DFT results

SevenNet-l3i5 (machine-learned potential) predicts that Cl substituting for O (site 1 of 4) in MgZn3O4 (space group P3m1) (1 in 16) has a substitution energy of 2.00 eV.
r²SCAN gives Cl on the S site (site 2 of 4) in BeZn₃S₄ (space group #156) (1/16 substitution) (remark: doubtful: the cell, or its vacuum, may be too small for this result) a substitution energy of 1.65 eV.
GGA-PBEsol predicts that Ge on the Ga site (6-fold site) in Ga₃Te₄ (space group #141) (1/12 substitution) has a substitution energy of 0.32 eV.
DFT-LDA gives Li on the Ba site in cubic BaZrO₃ (space group #221) (1/7 substitution) a substitution energy of 5.00 eV.
MACE-MPA-0 (machine-learned potential) gives Sn on the Bi site (site 1 of 2) in Bi₂RuScO₆ (space group #146) (1/6 substitution) a substitution energy of -0.09 eV.
PET-OMat-S (machine-learned potential) predicts that Pb on the Pt site (next to 5 Ge, 4 Ni and 1 Si) in Pt₂Ni₂SiGe₃ (space group #6) (1/8 substitution) has a substitution energy of 3.76 eV.
PET-OMAD-S (machine-learned potential) predicts that Ga substituting for Ge (site 2 of 2) in Ge2BiSb3Te8 (space group P1) (1 in 4) (remark: doubtful) has a substitution energy of -0.32 eV.
DFT-LDA gives In on the Ti site (site 3 of 3) in TiSiC₂ (space group #156) (1/9 substitution) (remark: doubtful: it includes the strain energy of another functional's geometry) a substitution energy of 3.22 eV.
MACE-MPA-0 (machine-learned potential) predicts that Al on the Si site (site 3 of 4) in CoNi₃Si₄ (space group #6) (1/16 substitution) has a substitution energy of 0.12 eV.
GGA-PBEsol gives Pb substituting for Al in Ga3AlO6 (space group R3) (1 in 4) (remark: doubtful: it includes the strain energy of another functional's geometry) a substitution energy of 7.47 eV.
PET-MAD-S 1.6+D3(BJ) (machine-learned potential) predicts that In on the Si site (site 1 of 2) in HfTiSi₂C₄ (space group #156) (1/8 substitution) has a substitution energy of 2.67 eV.
DFT-LDA predicts that Mg on the Ag site in Ti₂Ag (space group #139) (1/9 substitution) has a substitution energy of 0.33 eV.
GGA-PBEsol predicts that Pt substituting for Ir in fcc Ir (space group Fm-3m) (1 in 27) (remark: doubtful) has a substitution energy of 0.28 eV.
GGA-PBE predicts that Ag on the Na site in K₂NaAlF₆ (space group #225) (1/4 substitution) has a substitution energy of 4.14 eV.
PET-MAD-S 1.6 (machine-learned potential) predicts that Te substituting for As (site 2 of 3) in Ga4As3Sb (space group R3m) (1 in 12) has a substitution energy of 0.35 eV.
PBE+D3(BJ) predicts that Au on the Zn site in ZnSe (1/16 substitution) (remark: doubtful: it includes the strain energy of another functional's geometry) has a substitution energy of 2.29 eV.
r²SCAN gives Nb substituting for Mo in WMoO6 (space group P4cc) (1 in 4) (remark: doubtful: it includes the strain energy of another functional's geometry) a substitution energy of -0.58 eV.
DFT-LDA predicts that Se on the As site in ordered AlP₀.₅As₀.₅ (space group #160) (+1.5% (0001) biaxial strain ({111} of the parent cubic lattice), 1 out of 7 replaced) has a substitution energy of 0.23 eV.
PET-OMat-S+D3(BJ) (machine-learned potential) gives As on the Se site in Mo₂S₂SeTe (space group #156) (1/4 substitution) a substitution energy of 1.18 eV.
r2SCAN+rVV10 gives As substituting for Se (next to 3 Bi) in MnBi2Se2Te2 (space group P1) (1 in 8) (remark: doubtful: it includes the strain energy of another functional's geometry) a substitution energy of 1.29 eV.
AM05 gives Al on the Si site in ordered Ge₀.₈₇₅Si₀.₁₂₅ (space group #31) (1/4 substitution) (remark: doubtful: it includes the strain energy of another functional's geometry) a substitution energy of 0.28 eV.
r²SCAN predicts that Ca substituting for Li in LiC (space group Immm) (under -1% of biaxial strain in the (001) plane, 1 in 32) has a substitution energy of 1.04 eV.
r²SCAN predicts that P on the Si site (site 4 of 6) in ordered Ge₀.₄Si₀.₆ (space group #8) (1/18 substitution) has a substitution energy of 0.51 eV.
r²SCAN gives P on the S site in B1 PbS (1/16 substitution) a substitution energy of 2.03 eV.
rev-vdW-DF2 gives Te on the S site (site 2 of 4) in ordered In₀.₂₅Ga₀.₇₅S (space group #156) (1/16 substitution) a substitution energy of 1.04 eV.
PET-OMAD-S (machine-learned potential) gives B on the Si site (site 1 of 4) in Sn₂Si₄C₅Ge (space group #8) (1/12 substitution) a substitution energy of 0.94 eV.
GGA-PBEsol predicts that P on the Sb site in Na₃SbO₄ (space group #218) (1/4 substitution) has a substitution energy of -4.66 eV.
optB88-vdW gives Se on the S site (site 3 of 3) in ordered MoS₀.₇₅Te₁.₂₅ (space group #6) (1/6 substitution) (remark: doubtful: it includes the strain energy of another functional's geometry) a substitution energy of 0.71 eV.
MACE-MPA-0 (machine-learned potential) gives Cu substituting for Zn in Mg3ZnO4 (space group Pm-3m) (1 in 4) a substitution energy of 1.87 eV.
PBEsol+D3 gives In substituting for Cu (7-fold site) in Cu3Se2 (space group Cm) (1 in 18) (remark: doubtful: it includes the strain energy of another functional's geometry) a substitution energy of -0.17 eV.
GGA-PBEsol gives W on the Sb site in famatinite (Cu₃SbS₄) (1/4 substitution) a substitution energy of -0.52 eV.
GGA-PBE gives Sb substituting for Sn in HfSnSe4 (space group P-3m1) (1 in 4) (remark: doubtful: it includes the strain energy of another functional's geometry) a substitution energy of 0.69 eV.